Task: estimate the r²SCAN + SOC result for holes in La2ZrO5 [Pnma].
Answer: Seebeck coefficient (1e+18 cm⁻³ doping, 300 K) 696 μV/K, Seebeck coefficient (1e+19 cm⁻³ doping, 300 K) 498 μV/K, Seebeck coefficient (1e+20 cm⁻³ doping, 300 K) 302 μV/K and Seebeck coefficient (1e+21 cm⁻³ doping, 300 K) 113 μV/K